baddeleyite-type hafnium(IV) oxide, interstitial hydrogen neighboring substitutional barium on the hafnium site, M_tot = 1 μ_B at q = -2, M_tot = 0 μ_B at q = -3 / HSE (remark: one charge is never the lowest (negative U); the host also self-traps holes; such values missed their lab check) / photoluminescence linewidth at 0 K for recombination of a valence-band hole with the defect in charge state -3: 0.48 eV
amorphous InZnO_x (In/Zn = 1/5), O atom (neighbours Zn at 1.94 Å (which has 3 O), Zn at 1.97 Å (4 O), Zn at 2.04 Å (4 O), In at 2.14 Å (5 O); 2.63 Å from the defect) at interstitial H (charge -1; as H on metal; nearest metals Zn at 1.6 Å, Zn at 1.6 Å, Zn at 2.6 Å, Zn at 2.7 Å and Zn at 2.9 Å) / r2SCAN ΔSCF (remark: not checked against measurements; a learned potential made the glass; the structure isn't a minimum in HSE06; usually not the lowest form at this charge; includes a lasting rearrangement of the glass; without the cell's charged background, about 0.2 eV higher per unit of positive charge) / O 1s core-level binding energy shift relative to the O average in the defect-free film: -0.03 eV
C11b MoSi2 (112)[1-10] symmetric tilt GB with Zn on Mo sites, solute concentration per unit boundary area: 1.22 nm⁻² / RPBE (remark: not checked against measurements) / segregation energy from the same sort of site in bulk MoSi2 (negative if bound) at the most stable site: -0.84 eV
freestanding ZrO2 membrane with (111) faces and 6 cation layers, derived from the monoclinic P21/c polymorph, clean surfaces, 2 Y substituting for Zr and 1 O vacancy per 49 Å² cell, dopants in the surface cation layer / PBEsol on r2SCAN+rVV10 geometries (remark: the same calculation in r2SCAN+rVV10 missed its lab check) / yttrium segregation energy with respect to the slab center (negative values favor segregation): -0.787 eV per Y
amorphous-phase LaAlO3, reaction Al-O + H2 → Al-H + H-O of one molecule with one Al-O bond, at a 1.81 Å scissile bond chosen as representative, where the attacked aluminum has 5 O ligands and the leaving oxygen binds 2 Al and 1 La at 114° and 125° to the bond / rev-vdW-DF2 on r2SCAN+rVV10 geometries (remark: the same calculation in r2SCAN+rVV10 missed its lab check on reaction energies; a learned potential made the glass; other bonds change too; the search is unsure in glasses with a metal; the attacked bond doesn't fully break) / energy of the product minus that of the free molecule plus the empty glass: 1.68 eV
the aqueous oxidation of the Si-H bond of SiH(GeH3)(OH)-H (a cluster model of SiGe) by peracetic acid, 3 further explicit waters, etchant at 1 mol/L, multistep oxidation / LC-ωPBE-D3(BJ)/SMD//B3LYP-D4 (remark: this method missed its lab check; in ωB97M-V/SMD it lies below a neighboring minimum, so is no barrier from that side) / relative Gibbs free energy of TS1 (Si-O bond forming and 2 H transfers, 25 °C, separated reactants set to zero): 64.3 kJ/mol / Gibbs free energy change from the isolated reactants to the second transition state (involving 2 H transfers) at 25 °C: 64.1 kJ/mol
α-cristobalite SiO2(101) slab bearing 4.9 single silanols (≡Si-OH) per square nanometer of surface, band of the Si-O stretch of OH bonded to Si (mixed with the bend of OH bonded to Si; motion of the slab's own bonds; the lower in wavenumber of 2 such; 2 modes per cell) at the reacting site after the step O-H* + MoOCl4 → O-MoOCl3* + HCl, lateral cell size 1.6 nm² / rev-vdW-DF2 (remark: the product may have lower forms) / avg. bond length (stretching bonds): 1.645 Å
oxidative addition Ru(tmm)(CO)2(g) + PH3(g) → RuH(PH2)(tmm)(CO)2(g), tmm: trimethylenemethane / ωB97X-D3(BJ) (remark: a species has a lower, rearranged form; a species is a high-lying triplet, not what would really form) / P···H distance for the cleaved bond in the product: 2.85 Å / BO_Mayer(P–H) of the broken bond in the product: 0.00 / r(Ru–P) for the bond formed in the product: 2.27 Å / Mayer bond order of the product's new ruthenium–phosphorus bond: 1.12 / r(Ru–H) for the bond formed in the product: 1.59 Å / Mayer bond order of the product's new ruthenium–hydrogen bond: 0.80
anatase TiO2 co-doped with 3 Sb and 1 Li on Ti sites per 16 formula units, lowest-energy config. found, stress σ = 0, s.g. C2, ideal anatase axes a ≤ b / r2SCAN+rVV10 (remark: this method missed its lab check) / soft TO mode frequency for E ∥ a: 272 cm⁻¹ / soft-mode frequency along the b axis: 272 cm⁻¹ / ω_soft (E ∥ c): 333 cm⁻¹ / fraction of the a-axis ionic permittivity due to the soft mode: 0.14 / soft-mode dielectric strength normalised to the sum over all polar phonons (E ∥ b): 0.14 / soft-mode fraction of the ionic dielectric constant along c: 0.19
OsAl (Pm-3m), free-standing (110) slab, 1.91 nm thick,, number of atomic layers: 9, T: 300 K, transport axis: [001] / PBEsol + non-self-consistent spin-orbit coupling on rescaled r2SCAN geometries (remark: not checked against measurements) / conductance per unit width in the ballistic limit (Fermi energy shifted by -0.2 eV): 26.7 G₀/nm / conductance per unit width in the ballistic limit (Fermi energy shifted by -0.1 eV): 24.7 G₀/nm / conductance per unit width in the ballistic limit (Fermi energy shifted by +0.1 eV): 24.5 G₀/nm / conductance per unit width in the ballistic limit (Fermi energy shifted by +0.2 eV): 22.3 G₀/nm
θ-aluminum(III) oxide (C2/m), substitutional magnesium on the aluminum site neighboring substitutional magnesium on the aluminum site, charge 0, spin 1, on the Al site with 6 O at a mean 1.93 Å and the Al site with 6 O at a mean 1.93 Å, about Ci symmetry, nucleus: O with 2 Al at 1.82 to 1.96 Å and 1 Mg at 2.13 Å, with the most spin, mean of 2 alike / HSE / ¹⁷O isotropic hyperfine coupling constant: -25.5 MHz / anisotropic ¹⁷O hyperfine coupling constant b (A∥ = a + 2b): -60.8 MHz / oxygen-17 quadrupole coupling constant (QCC): -13.8 MHz / asymmetry parameter of the electric-field-gradient (EFG) tensor: 0.33 / Voronoi atomic spin population ρ: 0.804 electrons / net s-electron spin within the atom's projector augmented-wave sphere: 0.012 electrons
amorphous In-Ga-Zn oxide (In:Ga:Zn = 1:3:6), O atom (neighbours Ga at 1.90 Å (which has 5 O), Zn at 1.91 Å (3 O), Zn at 2.08 Å (5 O), In at 2.63 Å (7 O); 2.97 Å from the defect) at interstitial H (charge -1; as H on metal; nearest metals Zn at 1.6 Å, Zn at 1.8 Å, Ga at 2.5 Å, Zn at 3.1 Å and In at 3.2 Å) / HSE06 on r2SCAN geometries (remark: such values missed their lab check; a learned potential made the glass; usually not the lowest form at this charge) / ¹⁷O quadrupolar coupling constant C_Q: -4.32 MHz / EFG tensor asymmetry: 0.79
bare h-La2O3(0001), O atom (bonded to C, and to 3 La of the surface) of intact adsorbed Mo(CO)6, surface coverage 0.83 nm⁻² / r2SCAN+rVV10 (remark: a bond of the surface opens) / d(O–C): 1.35 Å / shortest O–La bond length to the surface: 2.53 Å / longest adsorbate–surface O–La bond: 2.73 Å / height above the topmost non-hydrogen atom of the adsorbate-free surface: 0.4 Å
amorphous Si3N4 with 4.3 NH2 and 4.3 NH per nm², gain peak (mostly the antisymmetric C-H stretch of CH3 bonded to N) in the infrared difference spectrum (after less before, reacting groups only, field normal to the surface, 20 cm-1 line width) of the step N-H* + Hf(NMe2)4 → N-Hf(NMe2)3* + HNMe2, 1.2 nm² cell / r2SCAN+rVV10 (remark: such values missed their lab check in r2SCAN+rVV10; one small patch, and a learned potential made the glass; the product may have lower forms) / harmonic frequency: 2965 cm⁻¹
titanium trialuminide (I4/mmm), atomic site-swapping disorder, D0₂₂, long-range order parameter S = 0.75 (S = 1 fully ordered, S = 0 random), ferromagnetic starting moments / r2SCAN on PBEsol geometries (remark: this functional tends to overestimate metals' moments; relaxed without spin) / mean absolute local magnetic moment: 0.01 μ_B / maximum absolute atomic magnetic moment: 0.44 μ_B
AlFI adsorbed on Al-terminated NiAl(100) / rev-vdW-DF2 (remark: some starts fell apart, so it may be short-lived) / net Bader charge of the adsorbate: -0.75 e / work function change upon adsorption at one adsorbate per 1.0 nm²: 0.69 eV / highest harmonic vibrational frequency of the adsorbate: 784 cm⁻¹
TiSi2 (Cmcm), interstitial Ag / RPBE on r2SCAN geometries (remark: not checked against measurements) / solution energy of Ag relative to bulk Ag: 4.48 eV
NH2NH adsorbed on the (10-15) surface of ruthenium precovered with 1.2 dmbd per nm², 1.69 nm² cell, dmbd: 2,3-dimethylbutadiene / optB88-vdW//rev-vdW-DF2 (remark: the same calculation in rev-vdW-DF2 missed its lab check on clean surfaces) / reaction energy of formation from gaseous NH3 and gaseous H2: 0.17 eV
HfSiO4 (I41/amd), Sc on Hf's site, charge 0, spin 1/2, about C1 symmetry, nucleus: Sc with 8 O at 2.08 to 2.71 Å, part of the defect, 2.71 Å from the atom with the most spin / HSE (remark: a lower, rearranged state exists) / Voronoi atomic spin population ρ: -0.002 electrons / net s-electron spin within the atom's projector augmented-wave sphere: -0.001 electrons / p contribution to the site's PAW-sphere spin magnetisation: -0.001 electrons / integrated d spin density inside the atomic PAW sphere: -0.002 electrons
bcc elemental iron (Im-3m), substitutional yttrium dopant / GGA-PBEsol (remark: the same calculation in RPBE missed its lab check) / defect relaxation volume: 12.6 Å3 / strain derivative of the formation energy under tensile biaxial strain in the (110) plane: -219 meV/% / strain derivative of the defect formation energy under uniaxial tension along [100]: -54 meV/%
amorphous HfF4 model, reaction Hf(C2H5)3* + F* + Zn(C2H5)2(g) → Hf(C2H5)4* + ZnF(C2H5)(g) at a top Hf atom (originally bonded to 6 F), lateral cell area of 1.39 nm² / r2SCAN+rVV10 (remark: not checked against measurements; one site of one small amorphous model) / ΔE of ligand uptake: 2.62 eV
O vacancy with 2 added F atoms near the amorphous HfO2/amorphous Al2O3 interface, d_int = 0.1 Å (in a-Al2O3, from interface #1) / HISS (remark: one site in one model; a metastable level in HSE06; includes a wider rearrangement of the stack; its depth differs with its charge; the same calculation in HSE06 missed its lab check) / (+1/0) charge transition level above the a-HfO2 VBM: 1.64 eV
wurtzite AlN alloyed with Zn and Zr at 16.7% and 16.7% of the cation sites, respectively, (0001) film, equibiaxial strain 0%, one SQS realization (Al32Zn8Zr8N48), lowest unconstrained path found for polarization switching in 48 f.u. / HSE06 on r2SCAN+rVV10 geometries (remark: not checked against measurements) / polarisation switching barrier: 71.1 meV per formula unit
Al0.67Sc0.33N:Y (16.7 cat%), layered hexagonal structure with the layers fixed flat, lattice-matched in plane to wurtzite (0001), biaxially strained by +1%, one SQS supercell (Al24Sc16Y8N48) / GGA-PBEsol (remark: not checked against measurements) / unit-cell parameter a: 3.447 Å / c: 4.556 Å
a Si dangling bond (backed by three Si) near the interface of Al2O3 on Si(001), 0.5 Å into the Si from interface 2, the lower (001) face of Si against Al2O3, total charge 0, reaction: Si-H + HF → Si-F + H2 / HISS + transition-state theory with a kT/h prefactor (remark: one path at one site in one model; not checked against measurements) / log10(k_f/s⁻¹) with zero-point energy correction at 125 °C: -5.1 / log10(k_f/s⁻¹) with zero-point energy correction at 400 °C: 2.5 / zero-point-corrected log10 of the reverse reaction rate in s⁻¹ at 125 °C: -13.1 / zero-point-corrected log10 of the reverse reaction rate in s⁻¹ at 400 °C: -2.3
amorphous phase of In-Ga-Zn-O with 2:3:1 cation stoichiometry, O atom (neighbours Ga at 1.84 Å (which has 4 O), In at 2.02 Å (4 O), In at 2.08 Å (5 O); 2.44 Å from the defect) at an O vacancy holding one H (charge +1; as H on metal; the missing O was bonded to 3 In and 1 Ga; nearest metals In at 2.3 Å, In at 2.4 Å, Ga at 2.4 Å, In at 2.5 Å and Ga at 2.8 Å) / r²SCAN (remark: such values missed their lab check; a learned potential made the glass) / ¹⁷O quadrupolar coupling constant C_Q: 5.03 MHz / EFG tensor asymmetry: 0.25
an extra Al atom in amorphous GeS2, mean over cells' lowest sites / DD-PBE0 on r2SCAN geometries (remark: not checked against measurements; a learned potential made the glass; the guest binds to a flaw of the glass in some cells; a charge between them is left out, as it didn't stay on the guest; inside a band) / transition level ε(3+/+) measured from the VBM: -0.05 eV
orthorhombic (Pca2_1) Hf0.5Zr0.5O2(001) ferroelectric capacitor with Cu(111) electrodes at zero bias, 8 cation layers, ordered cation arrangement, fcc copper pseudomorphic to the film, single ferroelectric domain, abrupt junctions, P relative to centrosymmetric cubic fluorite / r2SCAN+rVV10 (remark: the same calculation in HSE06 missed its lab check) / hole Schottky barrier height with polarization pointing toward the interface: 1.88 eV
monoclinic (P21/c) Hf0.5Zr0.5O2 with La on 3.12% of cation sites and H on 1.56% of anion sites, cell and ions relaxed to zero stress, single Zr16Hf15LaO63H SQS cell / LDA / ⟨ε^S⟩, static relative permittivity: 18.8 / lowest eigenvalue of the clamped static dielectric tensor: 15.4 / intermediate principal clamped static permittivity ε^S: 19.5 / highest principal component of the static clamped-strain permittivity: 21.4
wurtzite AlN (P63mc), O on N's site next to Zr on Al's site, in its lowest form at each charge / DD-r2SCAN (remark: the spin is unsure; not checked against measurements) / transition level ε(+/0) measured from the VBM: 4.94 eV / linear pressure coefficient of ε(+1/0) − E_VBM: 6 meV/GPa / pressure coefficient of the (+1/0) transition level relative to the conduction band, as depth below the CBM: 38 meV/GPa
gallium mononitride, vacant nitrogen site neighboring substitutional iron on the gallium site, M_tot = 4 μ_B at q = +2, M_tot = 5 μ_B at q = +1 / DD-r2SCAN (remark: such values missed their lab check) / vertical emission energy for radiative electron capture at charge state +2: 1.73 eV / vertical optical transition energy for electron ionization at q = +1: 3.63 eV / E_em for hole capture at q = +1 (vertical, if radiative): 0.06 eV / vertical hole photoionization energy of the defect in charge state +2: 1.96 eV
OH-terminated amorphous InGaZnO4 (6.9 OH nm⁻²), band of the torsion of OH bonded to Mo (mixed with the bend of OH bonded to Mo; one mode per cell) at the reacting site after the step O-MoO2Cl* + H2O → O-MoO2(OH)* + HCl (earlier: MoO2Cl2 binds at O-H and loses Cl as HCl), lateral cell size 1.2 nm² / r2SCAN+rVV10 (remark: such values missed their lab check in r2SCAN+rVV10; one small patch, and a learned potential made the glass; the product may have lower forms) / harmonic frequency: 1278 cm⁻¹ / harmonic frequency ω of the deuterated analog (D for H): 934 cm⁻¹